Computed values

Crystal  Space group  Method  Longitudinal speed of sound in a polycrystal [km/s]  Transverse speed of sound in a polycrystal [km/s]  Elastic Debye temperature [K]
monoclinic FeCo₃Ni₂  C2/m  PBEsol  6.254  3.251  494.0